Simulation summary

An O atom (neighbours Ga at 1.92 Å (which has 5 O), In at 2.08 Å (4 O), In at 2.10 Å (4 O); 2.61 Å from the defect) at interstitial H (charge -1; as H on metal; nearest metals Zn at 1.6 Å, In at 2.1 Å, Zn at 2.1 Å, Ga at 3.0 Å and In at 3.2 Å) in InGaZnO4 (amorphous, low density, 4.75 g/cm³) was studied in LAK ΔSCF on r²SCAN geometries (remark: not checked against measurements; a learned potential made the glass; usually not the lowest form at this charge; without the cell's charged background, about 0.2 eV higher per unit of positive charge), where its ΔEB(O 1s) with respect to the pristine-film O average equals -0.33 eV.
Within B2GP-PLYP-D3(BJ)//ωB97X-D3(BJ), gaseous GeH3(OH) (name: hydroxygermane) (remark: not checked against measurements; the ion is at best metastable) is found to have an AEA of -0.78 eV and an anion vertical detachment energy of 0.65 eV.
Within transition-state theory on r²SCAN+rVV10, the reaction O-H* + SiMe3Cl → O-SiMe3* + HCl (SiMe3Cl = chlorotrimethylsilane) on a-SiO2 (4.1 OH/nm²) (lateral cell area 1.45 nm², under 10 Pa of gas) (remark: this method missed its lab check on sticking probabilities; one patch of a glass that a learned potential made; the slab has a lower form) is found to have an Arrhenius activation energy of the reaction from the adsorbed state at 250 °C of 1.34 eV, a log10 of the first-order pre-exponential factor for reaction of the adsorbed species in s⁻¹ at 250 °C of 11.3, a log k (base 10, k in s⁻¹) for the surface reaction from the adsorbed state at 250 °C of -1.6, a base-10 logarithm of the reverse rate coefficient in s⁻¹ at 250 °C of -0.7 and a log10 of the probability of reaction per gas-surface collision at 250 °C of -10.9.
hydrogen interstitial (H_i) in amorphous In2O3 (mean over samples) was studied in DD-PBE0 + transition-state theory with r²SCAN prefactors (remark: a learned potential made the glass; the activation energy is too high, to judge by measurements), where its log10 of the defect diffusion coefficient in cm²/s for charge state +1 at 100 °C equals -18.3, its log10 of the defect diffusion coefficient in cm²/s for charge state +1 at 200 °C equals -14.8, its log10 of the defect diffusion coefficient in cm²/s for charge state +1 at 300 °C equals -12.4 and its log10 of the defect diffusion coefficient in cm²/s for charge state +1 at 400 °C equals -10.8.
Within non-spin-polarized r²SCAN+rVV10//rev-vdW-DF2, the dissociation step *CHCNC → *CHC + *CN on the (10-15) facet of Ru (remark: the same calculation in rev-vdW-DF2 missed its lab check; these minima needn't be the lowest) is found to have a forward energy barrier measured from the nearest reactant-side minimum along the reaction path of 0.536 eV and a transition-state energy relative to the local minimum just after it on the reaction path of 1.417 eV.
The band of the antisymmetric deformation of CH3 bonded to N (mixed with the umbrella of CH3 bonded to N; the higher in wavenumber of 2 such; 2 modes per cell) at the reacting site after the step SiMe3(NMe2) → SiMe3* + NMe2* on bare monoclinic HfO2(-111) (1.3 nm² cell) was studied in PBEsol (remark: not checked against measurements; the product may have lower forms), where its infrared intensity I⊥ (per cell, field perpendicular to the surface plane) equals 4.9 km/mol.
The reaction Mo(cht)(CO)3 → Mo(cht)(CO)2* + CO* (Mo(cht)(CO)3 = tricarbonyl(cycloheptatriene)molybdenum) at a full inhibitor layer of 3-hexyne (bound by hexyne → C6H9* + ½ H2; 3.4 per nm²), less one molecule per cell, on bare tungsten(110) (in-plane cell area 1.48 nm²) was studied in r²SCAN+rVV10 (remark: not checked against measurements; from a constrained structure, not a true saddle; the top may be a constrained point on the way into the layer), where its transition-state energy relative to the separated reactants equals -0.36 eV and its shift of the transition-state energy by the inhibitor, inhibited less uninhibited surface, each at its best site equals 5.71 eV.
Within transition-state theory on r²SCAN+rVV10, the reaction N-H* + Ge2H6 → N-GeH2(GeH3)* + H2 on amorphous Si3N4, surface groups: 4.3 NH2/nm² + 4.3 NH/nm² (lateral cell area 1.16 nm², under 10 Pa of gas) (remark: this method missed its lab check on sticking probabilities; its edge-sharing tetrahedra may be unusually reactive; one patch of a glass that a learned potential made; the slab has a lower form; with estimated vibrations) is found to have a log10(net TOF / s⁻¹) at 150 °C, without competing reactions of -16.3, a log10(net TOF / s⁻¹) at 250 °C, without competing reactions of -13.0, a log10(net TOF / s⁻¹) at 350 °C, without competing reactions of -10.8 and a log10(net TOF / s⁻¹) at 450 °C, without competing reactions of -9.1.
Within r2SCAN, the As–C complex (As_Ga–C_As) in ZB gallium arsenide (charge -1, C3v symmetry, local vibrational mode: the highest of 2, 2-fold degenerate) (remark: the cell may be too small) is found to have a ¹²C→¹³C isotope shift of the harmonic frequency for the defect's C atom of -19.7 1/cm.
Au4 cluster on Rh(111) (unreacted with the surface) was studied in r²SCAN+rVV10 (remark: this method missed its lab check; a larger cell may hold a lower, longer shape; the slab's magnetism may be an artefact), where its energy of the heaped or upright form less the flat-lying form equals 0.67 eV.
Within ωB97X-D3(BJ), the ligand-exchange pathway from B(CH3)3 + Si2H6 to BH(CH3)2 + CH3SiH2SiH3 in the gas phase is found to have a distance between the B and C atoms of the reacting bond in the first reactant of 1.58 Å, a Mayer bond order of the reacting B-C bond in the first reactant of 1.19, a net charge on the B atom in reactant 1 by Hirshfeld partitioning of 0.20 e, an internuclear distance of the reacting Si–H bond in the second reactant of 1.49 Å, a Mayer bond order of the reacting Si-H bond in the second reactant of 0.95 and a net atomic charge of the reacting Si in reactant 2 by Hirshfeld partitioning of 0.2 e.
Substitutional Be on the C site (Be_C) in 4H-silicon carbide (at the k site of C, total magnetic moment 0 μ_B for q = +4 and 1 μ_B for q = +3) was studied in HISS (remark: it has rearranged away from the named sites; an unsure charge correction; from an extrapolated curve; such barriers missed their lab check, and real ones can be far lower), where its ΔEb for electron capture, q = +4 (classical, from potential energy curves along the configuration coordinate) equals 2.31 eV.
Within ωB97M-V//ωB97X-D3(BJ), cleavage of free HCHO⁺ into HCO and H with the charge retained on the H fragment (remark: not checked against measurements) is found to have an energy of dissociation at 0 K of 6.41 eV.
Within r2SCAN, substitutional W on the Al site (W_Al) in α-alumina (remark: the spin is unsure) is found to have a number of unpaired electrons in the -3 charge state of 0.0 and a number of unpaired electrons in the -4 charge state of 1.
Within r2SCAN, a Zn atom (bonded to 4 O and 1 H; to 5 O without the defect; 2.07 Å from the defect) at an O vacancy holding one H (charge +1; as H on metal; the missing O was bonded to 1 Ga and 3 Zn; nearest metals Ga at 1.7 Å, Zn at 2.1 Å, Zn at 2.4 Å, Zn at 2.8 Å and Zn at 3.3 Å) in amorphous In-Ga-Zn oxide (In:Ga:Zn = 1:3:6) (remark: not checked against measurements; a learned potential made the glass; without the cell's charged background, about 0.2 eV higher per unit of positive charge; with the core hole its sign may differ) is found to have an initial-state chemical shift of the Zn 1s binding energy from its mean in the defect-free film of 0.81 eV and an initial-state chemical shift of the Zn 1s XPS binding energy from the same atom's defect-free value of 0.42 eV.